Computed values

| compound | symmetry | functional | result | experimental value |
|---|---|---|---|---|
| monoclinic SnHgCu2Se2STe | Cm, #8 | PET-MAD-S 1.6 (machine-learned potential) | Hill-averaged shear modulus GH 19.74 GPa; polycrystalline Young's modulus (Hill) 53.06 GPa; highest Gamma-point phonon wavenumber of the calculated cell 296.0 cm^-1; mixing energy relative to Cu2HgSnSe3Te and Cu2HgSnS3Te in the Cm structure -2.891 meV/atom; νH 0.344; isotropic aggregate VP 3.623 km/s | - |
| ZrO2 | P42/nmc | PBEsol | Hill-averaged shear modulus GH 76.92 GPa; polycrystalline Young's modulus (Hill) 203.4 GPa; C11 372.5 GPa; C12 223.3 GPa; C13 65.50 GPa; C33 312.1 GPa | Young's modulus = 210 GPa (tetragonal, ceramic, Y2O3-stabilised (Y-TZP)); ZrO2 (baddeleyite, P21/c): shear modulus = 97 GPa |
| Cs2Ag2TiTe4 | C222 | MACE-MPA-0 (machine-learned potential) | Hill-averaged shear modulus GH 8.03 GPa; polycrystalline Young's modulus (Hill) 20.27 GPa; νH 0.262; isotropic aggregate VP 2.206 km/s; transverse acoustic velocity vT in polycrystalline form 1.253 km/s; θD^el 123.9 K | - |
| tetragonal AgCa2Sr | P4mm, #99 | PET-OMat-S (machine-learned potential) | Hill-averaged shear modulus GH 9.82 GPa; polycrystalline Young's modulus (Hill) 25.14 GPa; C11 36.23 GPa; C12 9.15 GPa; C13 14.10 GPa; C33 25.34 GPa | - |